First-principles data

compound; system; functional; remark; result
aminated monoclinic HfO2(001), with 3.8 bridging NH2 and 3.8 bridging OH per nm², after adding 3.8 HF per nm²; one impact of a neutral 50 eV Ar atom, incident along the normal, on a line that passes 0.12 Å from F 0.3 Å above the top and 1.94 Å from Hf 0.8 Å below the top, slab at 0 K, at the moment of the greatest force on the projectile; PBEsol on r²SCAN geometries; "not checked against measurements; one trajectory, not a mean"; E_pot relative to the resting slab plus the isolated projectile 17.09 eV
HCOOH* dissociation to CHOH* + O* on N(CH3)2/Mo(321) with 3.6 N(CH3)2 species/nm²; in-plane cell area 1.11 nm²; harmonic transition-state theory on rev-vdW-DF2; "this method missed its lab check on clean surfaces' barriers; an adsorbed state may be short-lived"; base-10 logarithm of the per-site reverse rate constant in s⁻¹ at 300 °C and unit coverages -0.1